Computed values

harmonic transition-state theory on r2SCAN+rVV10//rev-vdW-DF2 run on Mo(NH)F(ad) → Mo(HF)N(ad) step on the Mo/N termination of β-Mo2N(001) (remark: the same calculation in rev-vdW-DF2 missed its lab check on barriers; the barrier may be far too high, as the path may not begin at the reactant's lowest pose) finished: log10(k_1/s⁻¹), forward step, T = 200 °C = -11.9, log10(k_1/s⁻¹), forward step, T = 300 °C = -7.5, log10(k_1/s⁻¹), forward step, T = 400 °C = -4.4, log10 k_r (s⁻¹) for the reverse reaction at 300 °C = 10.0
ωB97M-V without VV10//ωB97X-D3(BJ) run on gaseous Cu(acac)(SMe2), name: (acetylacetonato)(dimethyl sulfide)copper (remark: not checked against measurements) finished: orientationally averaged static electronic polarizability = 21.3 Å^3
DD-RSH-CAM run on 2H-WSe2, Zr atom occupying a W lattice site (ZrW) finished: nearest-neighbour distance d_NN of Zr (neighbour: Se), charge 0 = 2.60 Å, off-center distance of the Zr dopant, charge state 0 = 0.02 Å
LAK on r2SCAN geometries run on a-InZnO (In:Zn = 1:5), Zn atom (neighbours O at 1.90 and 1.93 Å; nearest metal Zn at 2.69 Å; 2.02 Å from the defect) at an O vacancy (charge +1; the missing O was bonded to 1 In and 4 Zn; nearest metals Zn at 2.0 Å, Zn at 2.0 Å, Zn at 2.0 Å, In at 2.5 Å and Zn at 2.7 Å) (remark: a learned potential made the glass; it may ionize in a larger cell; this form is never the stable one in HSE06) finished: s-projected atomic spin population (PAW sphere) = 0.028 electrons, n_p↑ − n_p↓ within the atomic PAW sphere = 0.030 electrons, d contribution to the atomic spin moment inside the PAW sphere = 0.011 electrons
DFT (r2SCAN) run on amorphous indium gallium zinc oxide with an atomic ratio of In:Ga:Zn = 2:1:1, In atom (bonded to 5 O; 3.94 Å from the defect) at an O vacancy (charge +2; the missing O was bonded to 1 In, 1 Ga and 2 Zn; nearest metals Zn at 1.9 Å, In at 2.4 Å, Zn at 2.8 Å, Ga at 2.8 Å and Ga at 3.6 Å) (remark: such values missed their lab check, which had only other elements; a learned potential made the glass; includes a lasting rearrangement of the glass) finished: ¹¹⁵In C_Q = 248 MHz, EFG asymmetry parameter η = 0.33
DFT (r2SCAN) run on amorphous In-Zn oxide (In:Zn = 1:3), O atom (bonded to 2 In and 2 Zn; 2.75 Å from the defect) at interstitial H (charge +1; as a hydroxyl; nearest metals Zn at 2.1 Å, Zn at 2.4 Å, In at 2.6 Å, In at 2.7 Å and Zn at 2.7 Å) (remark: such values missed their lab check; a learned potential made the glass; includes a lasting rearrangement of the glass) finished: ¹⁷O quadrupole coupling C_Q (eQV_zz/h) = 2.39 MHz, EFG asymmetry parameter η = 0.41
transition-state theory on r2SCAN+rVV10 run on bare Ru(0001) surface, reaction Hf(NEtMe)4 → C12H31HfN4* + H* (by C-H scission; Hf(NEtMe)4 = tetrakis(ethylmethylamido)hafnium) at a full inhibitor layer of butanal (bound by butanal → C4H7O* + ½ H2; 3.8 per nm²), less one molecule per cell,, lateral cell area 1.57 nm², under 10 Pa of gas (remark: not checked against measurements; assumes that the H is carried off; the inhibitors move aside, over an unknown barrier; with estimated vibrations) finished: log10 of the net rate per site in s⁻¹ at 150 °C, ignoring competing reactions = -1.9, log10 of the net rate per site in s⁻¹ at 250 °C, ignoring competing reactions = -2.9, log10 of the net rate per site in s⁻¹ at 350 °C, ignoring competing reactions = -3.5
ωB97M-V/SMD//B3LYP-D4 run on HF-assisted hydrolysis of the Si–O bond in the SiO2 cluster model Si(OSiH3)(OH)2-OSiH3 in aqueous solution, microsolvated by 3 extra waters, 1 mol/L etchant, associative route, not the most favorable path found (remark: this method missed its lab check) finished: Gibbs free energy of activation ΔG‡ at 25 °C for the greatest climb from the reactants or any previously reached minimum = 90.6 kJ mol⁻¹
optB88-vdW//rev-vdW-DF2 run on fluorine adatom layer on the silicon-terminated Mo5Si3(110) surface, simulation cell of 1.01 nm² in the surface plane (remark: not checked against measurements; the surface itself rearranges; at best metastable in rev-vdW-DF2; may be far too high, as forms that rebuild the surface were set aside) finished: ΔE_f per adsorbate at 17.9 nm^-2 vs. F2(g), mean = -3.50 eV
ωB97X-D3(BJ) run on gaseous SiBr3⁺, singlet, cation of: tribromosilyl radical finished: Si–Br distance (center to ligand) = 2.102 Å, Br-Si-Br bond angle = 120 °
DFT (r2SCAN) run on monoclinic Ga2O3, F–vacancy defect pair (FO–VGa), ground-state configuration in each charge state (remark: the supercell may bias an open shell's anisotropy; not checked against measurements) finished: slope of the defect formation energy versus biaxial strain in the (001) plane (tensile positive) for charge state 0 = 99 meV/%, slope of defect formation energy vs. axial tensile strain, uniaxial stress in the [100] direction, q = 0 = -24 meV/%
PBEsol ΔSCF on r2SCAN+rVV10 geometries run on pristine W(110), C atom (in C4F3; bonded to F and C, and to 2 W of the surface) of reacted hexafluorobutadiene (split into 3 × F (on W) and C4F3 (on W)), θ = 0.88 nm⁻² (remark: its lab check passed, but had no case like this; other products may be lower) finished: C 1s binding energy (referenced to the Fermi level, calibrated to one measured line) = 285.45 eV
B3LYP-D4/C-PCM with no outer waters run on aqueous [CoCl3(OH)]²⁻, tetrahedral, quartet finished: highest normal-mode frequency (harmonic) = 3796 1/cm
hybrid DFT (HSE06) run on tetragonal (P42/nmc) HfO2 with In on 3.12% of the cation sites and Nb on 3.12% of the cation sites, stress-free, one quasi-random Hf30InNbO64 cell (remark: the same calculation in r2SCAN+rVV10 missed its lab check; the tetragonal cell is distorted, and is tetragonal only on average; functionals disagree widely) finished: mean static relative permittivity at constant strain = 53.1, smallest principal value of ε_r^S (static) = 17.7, middle principal static relative permittivity at fixed strain = 63.0, largest principal static dielectric constant at fixed strain = 78.7
DFT (r2SCAN) run on monoclinic HfO2, Si–Sn defect pair (SiHf–SnHf), charge +1, C1 symmetry, local vibrational mode: the 2nd highest of 3 (remark: its lab check passed, but had no case like this) finished: wave number within the harmonic approximation = 884 1/cm, harmonic frequency with the defect's ²⁸Si replaced by ³⁰Si = 876 1/cm, ω_harm (¹⁶O→¹⁸O, one O at 1.66 Å from defect Si) = 866 1/cm
r2SCAN + T-matrix and Boltzmann transport run on rhombohedral GaInZnO4 (space group R3m, rhombohedral), P atom occupying an In lattice site (PIn), modeled as ordered, net charge +2 per defect, ignoring phonon scattering by free carriers, mean over all directions (remark: this method missed its lab check on dopants that give free carriers; the defect's scattering is probably a little low; the real, disordered material conducts heat much less well) finished: lattice contribution to the thermal conductivity at 300 K with 1 × 10¹⁷ defects per cm³ = 24.8 W/m-K, k_L (300 K, defect conc. 1e18 cm⁻³) = 24.7 W/m-K, κ_ph (T = 300 K, n_def = 1 × 10¹⁹ cm⁻³) = 24.0 W/m-K, lattice thermal conductivity (LTC) with 1 × 10^20 defects/cm^3 at T = 300 K = 20.1 W/m-K, κ_lat(300 K) at a defect concentration of 1×10²¹ cm⁻³ = 11.4 W/m-K
transition-state theory on rev-vdW-DF2//r2SCAN+rVV10 run on clean TiN(100), reaction [C6H4N3]* + MoCl5 → Cl* + [C6H4N3]MoCl4* at a full inhibitor layer of benzotriazole (bound by benzotriazole → C6H4N3* + ½ H2; 5.0 per nm²), lateral cell area 1.78 nm², under 10 Pa of gas (remark: not checked against measurements; a structure isn't fully relaxed; from a constrained structure, not a true saddle; its electronic state is in doubt; the adsorbed precursor is ionized, so this holds only at about one per cell; the final products' energy is unknown; with estimated vibrations) finished: log10 of the net rate per site in s⁻¹ at 250 °C, ignoring competing reactions = -57.4, log10 of the net rate per site in s⁻¹ at 400 °C, ignoring competing reactions = -45.1, log10 of the net rate per site in s⁻¹ at 550 °C, ignoring competing reactions = -37.3
r2SCAN+rVV10 run on initially bare Si0.5Ge0.5(100), with buckled dimers (p(2×2)), after adsorbing 6.5 HCl per nm², 1.23 nm² cell (remark: a rebuilt layer, which a real surface needn't reach; from a provisional projection; one random arrangement of the alloy) finished: initial mean ICOHP of the Si–Ge back bonds that survive modification, for surface Si that ends up lifted and bonded to 3 added Cl = -5.12 eV, post-modification average ICOHP of the intact back-bonds to Ge from a raised surface Si coordinated to 3 added Cl = -5.66 eV
r2SCAN+rVV10 run on RuCpEt(CO)2 adsorbed on β-Si3N4(0001) with 6.0 NH2 and 6.0 NH per nm², non-dissociative adsorption, θ = 0.67 nm⁻² (remark: not checked against measurements) finished: E_ad (negative values indicate attraction to the surface) = -0.62 eV
ωB97M-V/SMD//B3LYP-D4 run on the aqueous cleavage of the Ge-Te bond of GeH2(OH)-TeGeH3 (a cluster model of GeTe) by H3PO4, 3 further explicit waters, etchant at 1 mol/L, direct path with no adduct (remark: this method missed its lab check; the vibrations don't confirm a saddle) finished: gas-phase electronic contribution to the activation free energy at 25 °C = -64.2 kJ mol⁻¹, implicit solvation contribution to the free energy barrier at 25 °C = 63.9 kJ mol⁻¹, zero-point vibrational energy (ZPVE) contribution to the Gibbs energy of activation at 25 °C = 11.5 kJ mol⁻¹, thermal contribution to the activation enthalpy (excluding zero-point energy) at 25 °C = -5.2 kJ mol⁻¹, -TΔS term in the Gibbs free energy barrier at 25 °C = 67.5 kJ mol⁻¹
rev-vdW-DF2 on r2SCAN+rVV10 geometries run on a-SiCN:H with 39 at.% H (modeled as Si36N22C28H54), reaction Si-N + CH3OH → Si-OCH3 + H-N of one molecule with one Si-N bond, one representative 1.72 Å bond, attacked Si coordinated by 2 N and 2 C, leaving N by 3 Si at 113° and 121° to that bond (remark: the same calculation in r2SCAN+rVV10 missed its lab check on reaction energies; the glass is a bond-switching model; the attacked bond doesn't fully break) finished: reaction energy ΔE referenced to the isolated molecule and the bare glass, negative if favorable = 1.27 eV
detailed balance with unit sticking on r2SCAN+rVV10//rev-vdW-DF2 run on cyclo[CH2CH2CH2CH2CH2CH2] adsorbed on Si-terminated TiSi(210) (axes b < c < a) (remark: the same calculation in rev-vdW-DF2 missed its lab check on binding energies) finished: log10 of the desorption rate constant in s⁻¹ at 200 °C = 9.5, log10 of the desorption rate constant in s⁻¹ at 300 °C = 10.5, log10 of the desorption rate constant in s⁻¹ at 400 °C = 11.2
LAK + Boltzmann transport run on fcc rhodium (111) surface with 8.0 fluorine atoms per square nanometer, deposited at random sites and annealed, arithmetic mean, n = 2 samples, simulation cell 100 Å² in area (remark: the same calculation in r2SCAN missed its lab check) finished: degree of diffuse electron scattering, 1 - p (0 when purely specular) = 0.933, (ρ − ρ_bulk)·d per surface of a thick film = 4.83 μΩ cm nm
a collision-limit estimate on ωB97M(2)//PBE0-D3(BJ) run on gas-phase reaction ReCp(CO)2(NMe3) → ReCp(CO)2 + NMe3 (remark: not checked against measurements) finished: log10 of the upper-bound first-order rate constant (s⁻¹) in the high-pressure limit at 200 °C = -1.8, log10 of the upper-bound first-order rate constant (s⁻¹) in the high-pressure limit at 300 °C = 1.9, log10 of the upper-bound first-order rate constant (s⁻¹) in the high-pressure limit at 400 °C = 4.5
r2SCAN+rVV10 run on ZnEt2 adsorbed on fluorinated monoclinic ZrO2(-111), with 18.0 F per nm², non-dissociative adsorption, θ = 0.75 nm⁻² (remark: not checked against measurements; the surface is metastable, as it has a lower form; a bond of the surface opens) finished: E_ad (negative values indicate attraction to the surface) = -0.65 eV
B2GP-PLYP-D3(BJ)//ωB97X-D3(BJ) run on electron-impact dissociative attachment of SiH2FI gas forming SiH2I and F⁻ (remark: not checked against measurements) finished: thermodynamic energy threshold E_thr at 0 K = 3.00 eV
r2SCAN+rVV10 run on non-polar orthorhombic (Pbcn) HfO2 with In on 12.5% of the cation sites and Ta on 12.5% of the cation sites, stress-free, one quasi-random Hf24In4Ta4O64 cell (remark: not checked against measurements) finished: pseudocubic short-axis length = 4.880 Å, intermediate pseudo-cubic cell parameter = 5.202 Å, length of the longest pseudocubic cell edge = 5.726 Å
r2SCAN-D4/SMD//B3LYP-D4 run on aqueous-phase hydrolysis of the Si-C linkage by H3O⁺ in the SiF3-CH3 cluster representing a low-κ organosilicate dielectric, 1 further explicit water, etchant at 1 mol/L, an alternative to the lowest path found, direct path with no adduct (remark: this method missed its lab check; a structure keeps a stray imaginary mode; with so few waters the separated reactants lie too high, so the etchant seems too reactive) finished: Gibbs free energy of activation ΔG‡ at 25 °C for the greatest climb from the reactants or any previously reached minimum = 192.4 kJ mol⁻¹
DFT (r2SCAN) run on wurtzite-type AlN with scandium substituted on 41.7% of the cation sites, Al28Sc20N48 SQS (one configuration), (0001) film strained biaxially by -2%, homogeneous +P to -P or reverse switching through the layered hexagonal structure (remark: not checked against measurements) finished: ΔE_sw (switching barrier) = 331.0 meV per formula unit, end-point energy difference of the switching path (final minus initial) at fixed dopant arrangement = -2.6 meV per formula unit
hybrid DFT (HSE06) run on H interstitial near the interface of coherent Si0.5Ge0.5 on Si(001), 4.2-Å depth in Si0.5Ge0.5 relative to interface 1, 2 Si first neighbours at q = +1 versus 1 at q = -1 (remark: one site in one model; a metastable level; this method missed its lab check; includes rebonding) finished: ΔQ (0/-1) = 6.0 amu^½ Å
DFT (r2SCAN) run on wurtzite AlN (space group P63mc), Fe on Al's site, in its lowest form at each charge (remark: not checked against measurements) finished: minimum principal component of the elastic dipole tensor, charge state -1, Fermi level at the valence band maximum (positive for expansion) = -0.2 eV, P_2 (principal elastic dipole components ordered P_1 ≤ P_2 ≤ P_3, positive = expansive), q = -1, E_F = E_VBM = 9.8 eV, P_max(q = -1, E_F = E_VBM), largest eigenvalue of the elastic dipole tensor (positive = expansion) = 9.8 eV
DFT (r2SCAN) run on cubic AlNi (space group Pm-3m, cubic), suspended (100)-oriented film, 1.29 nm in thickness,, 9 atomic planes, Al termination on each side, ordered N adsorption on the top surface at 6.1 atoms nm⁻², [010] transport at 300 K, from projections onto atom-centered spheres finished: ballistic conductance fraction on the N adatoms = 2.0 %, layer-resolved ballistic conductance fraction (layer 1 from the top, Al plane) = 1.4 %, layer-resolved ballistic conductance fraction (layer 2 from the top, Ni plane) = 22.4 %, layer-resolved ballistic conductance fraction (layer 3 from the top, Al plane) = 2.3 %, layer-resolved ballistic conductance fraction (layer 4 from the top, Ni plane) = 24.0 %, layer-resolved ballistic conductance fraction (layer 5 from the top, Al plane) = 2.2 %